First-principles data

Formula & System & Functional & Remark & Result \\
\hline
m-ZrO$_{2}$($\bar{1}$11) hydroxylated with 4.5 bridging OH nm⁻² & reaction O-H* + Ru(tmm)(CO)3 → O-Ru(CO)3(tmm·H)* (Ru(tmm)(CO)3 = tricarbonyl(trimethylenemethane)ruthenium) at a full inhibitor layer of (dimethylamino)trimethylsilane (bound by SiMe3(NMe2) + H* → SiC3H9* + C2H7N; 3.0 per nm²), less one molecule per cell,, at a gas pressure of 10 Pa, in a 1.33 nm² simulation cell & transition-state theory on optB88-vdW//r²SCAN+rVV10 & not checked against measurements; with estimated vibrations & Arrhenius E$_{a}$ of the reaction from the adsorbed state at 250 °C 1.36 eV; log10 of the first-order rate constant for reaction of the adsorbed species, in s⁻¹, at 250 °C 0.0; log10 of the backward rate constant (s⁻¹) at 250 °C 7.8; log₁₀ of the forward reaction rate per surface site (s⁻¹) at 250 °C, back reaction ignored -4.0 \\
Ru (0001), bare & reaction WF6 → WF5* + F*, at a gas pressure of 10 Pa, in a 1.01 nm² simulation cell & transition-state theory on rev-vdW-DF2//r²SCAN+rVV10 & this method missed its lab check on sticking probabilities; a higher saddle may lie on the way & Arrhenius E$_{a}$ of the reaction from the adsorbed state at 250 °C 0.08 eV; log10 of the first-order rate constant for reaction of the adsorbed species, in s⁻¹, at 250 °C 12.1; log10 of the backward rate constant (s⁻¹) at 250 °C 8.9; log₁₀ of the forward reaction rate per surface site (s⁻¹) at 250 °C, back reaction ignored 3.9 \\
non-crystalline SiO$_{2}$ with 4.1 surface OH groups per square nanometer & reaction O-H* + Hf(OiPr)4 → O-Hf(OiPr)3* + iPrOH (Hf(OiPr)4 = tetraisopropoxohafnium) at a full inhibitor layer of bis(dimethylamino)dimethylsilane (bound by SiMe2(NMe2)2 + H* → SiC4H12N* + C2H7N; 2.1 per nm²), less one molecule per cell,, at a gas pressure of 10 Pa, in a 1.45 nm² simulation cell & transition-state theory on ωB97M-V//r²SCAN+rVV10 & not checked against measurements; an unconfirmed saddle; crowded by its periodic images; one patch of a glass that a learned potential made; the reference layer relaxed to a lower form; the slab has a lower form; with estimated vibrations & Arrhenius E$_{a}$ of the reaction from the adsorbed state at 250 °C 0.10 eV; log10 of the first-order rate constant for reaction of the adsorbed species, in s⁻¹, at 250 °C 10.5 \\
non-crystalline HfO$_{2}$ with 6.7 surface OH groups per square nanometer & reaction Hf(NMe2)4 → HfC8H24N4(H)* (in which the surface's O-H bond parts, with what it took from the surface in brackets; Hf(NMe2)4 = tetrakis(dimethylamido)hafnium) at a full inhibitor layer of trimethoxy(propyl)silane (bound by Si(nPr)(OMe)3 + H* → SiC5H13O2* + CH4O; 2.5 per nm²), at a gas pressure of 10 Pa, in a 1.19 nm² simulation cell & transition-state theory on HSE06-D3(BJ)//r²SCAN+rVV10 & not checked against measurements; an unconfirmed saddle; one patch of a glass that a learned potential made; with estimated vibrations & Arrhenius E$_{a}$ of the reaction from the adsorbed state at 250 °C 1.24 eV; log10 of the first-order rate constant for reaction of the adsorbed species, in s⁻¹, at 250 °C -2.0; log10 of the backward rate constant (s⁻¹) at 250 °C 12.6; log₁₀ of the forward reaction rate per surface site (s⁻¹) at 250 °C, back reaction ignored -11.4 \\
bare Mo(110) & reaction MoO2Cl2 → MoOCl2* + O* at a full inhibitor layer of methanethiol (bound by MeSH → CH3S* + ½ H2; 7.8 per nm²), 1.54 nm² cell, gas at 10 Pa & transition-state theory on r²SCAN+rVV10 & not checked against measurements; from a constrained structure, not a true saddle; the adsorbed precursor is ionized, so this holds only at about one per cell; the top may be a constrained point on the way into the layer; with estimated vibrations & Arrhenius E$_{a}$ of the reaction from the adsorbed state at 400 °C 0.76 eV; log10 of the frequency factor for reaction of the adsorbed molecule in s⁻¹ at 400 °C 12.2; log10 of the first-order rate constant for reaction of the adsorbed species, in s⁻¹, at 400 °C 6.5; log₁₀ of the forward reaction rate per surface site (s⁻¹) at 400 °C, back reaction ignored 2.1 \\
W (110), bare & reaction AlMe3 → AlMe2* + Me* (AlMe3 = trimethylaluminium) at a full inhibitor layer of aniline (bound by aniline → C6H6N* + ½ H2; 2.0 per nm²), less one molecule per cell,, at a gas pressure of 10 Pa, in a 1.48 nm² simulation cell & transition-state theory on rev-vdW-DF2//r²SCAN+rVV10 & not checked against measurements; with estimated vibrations & Arrhenius E$_{a}$ of the reaction from the adsorbed state at 250 °C 0.20 eV; log10 of the first-order rate constant for reaction of the adsorbed species, in s⁻¹, at 250 °C 11.2; log10 of the backward rate constant (s⁻¹) at 250 °C 6.4; log10 of the reaction probability at 250 °C 0.0 \\
amorphous Al2O3 with 7.2 OH per nm² & reaction Mo(CO)6 → Mo(CO)5* + CO at a full inhibitor layer of trichloro(propyl)silane (bound by Si(nPr)Cl3 + H* → SiC3H7Cl2* + HCl; 2.7 per nm²), less one molecule per cell,, 1.11 nm² cell, gas at 10 Pa & transition-state theory on r²SCAN+rVV10 & not checked against measurements; an unconfirmed saddle; one patch of a glass that a learned potential made; the slab has a lower form; with estimated vibrations & Arrhenius E$_{a}$ of the reaction from the adsorbed state at 250 °C 1.48 eV; log10 of the frequency factor for reaction of the adsorbed molecule in s⁻¹ at 250 °C 11.7; log10 of the first-order rate constant for reaction of the adsorbed species, in s⁻¹, at 250 °C -2.5; log10 of the backward rate constant (s⁻¹) at 250 °C 7.1; log10 of the reaction probability at 250 °C -12.1 \\
bare TiN(100) & reaction MoO2Br2 → MoO2Br* + Br* at a full inhibitor layer of butanethiol (bound by BuSH → C4H9S* + ½ H2; 5.6 per nm²), 1.78 nm² cell, gas at 10 Pa & transition-state theory on optB88-vdW//r²SCAN+rVV10 & not checked against measurements; from a constrained structure, not a true saddle; other bonds change too; the inhibitors move aside, over an unknown barrier; the reference layer relaxed to a lower form; the top may be a constrained point on the way into the layer; with estimated vibrations & Arrhenius E$_{a}$ of the reaction from the adsorbed state at 400 °C 1.38 eV; log10 of the first-order rate constant for reaction of the adsorbed species, in s⁻¹, at 400 °C 2.3; log10 of the backward rate constant (s⁻¹) at 400 °C -1.0; log₁₀ of the forward reaction rate per surface site (s⁻¹) at 400 °C, back reaction ignored -8.1 \\
Cu (111), bare & reaction Hf(NMe2)4 → C8H23HfN4* + H* (by C-H scission; Hf(NMe2)4 = tetrakis(dimethylamido)hafnium) at a full inhibitor layer of 1-hexyne (bound by BuCCH → C6H9* + ½ H2; 6.1 per nm²), less one molecule per cell,, at a gas pressure of 10 Pa, in a 1.48 nm² simulation cell & transition-state theory on rev-vdW-DF2//r²SCAN+rVV10 & not checked against measurements; a surface atom is drawn up, over an unknown barrier; from a constrained structure, not a true saddle; with estimated vibrations & Arrhenius E$_{a}$ of the reaction from the adsorbed state at 250 °C 3.81 eV; log10 of the first-order rate constant for reaction of the adsorbed species, in s⁻¹, at 250 °C -26.8; log10 of the reaction probability at 250 °C -40.1 \\
amorphous Si3N4 with 4.3 NH2 and 4.3 NH per nm², carrying the product of Mo(CO)6 → Mo(CO)5* + CO & reaction Mo(CO)5* + H2 → Mo(CO)5(H2) (which leaves the surface), at a gas pressure of 10 Pa, in a 1.16 nm² simulation cell & transition-state theory on ωB97M-V//r²SCAN+rVV10 & not checked against measurements; its edge-sharing tetrahedra may be unusually reactive; one patch of a glass that a learned potential made; the slab has a lower form & Arrhenius E$_{a}$ of the reaction from the adsorbed state at 250 °C 0.99 eV; log10 of the first-order rate constant for reaction of the adsorbed species, in s⁻¹, at 250 °C 2.1; log10 of the backward rate constant (s⁻¹) at 250 °C 8.5; E$_{a}$ for desorption of the gaseous product (Arrhenius, 250 °C) 0.56 eV; log10 of the rate coefficient for desorption of the gaseous product in s⁻¹ at 250 °C 12.9; log10 of the reaction probability at 250 °C -10.5 \\